We ran WC on monoclinic Sn2CdCaRb4 (space group C2/m) (remark: doubtful: it includes the strain energy of another functional's geometry) and found that its ΔE_mix vs. Cmcm Rb2CdSn and Cmcm Rb2CaSn is -24.31 meV/atom.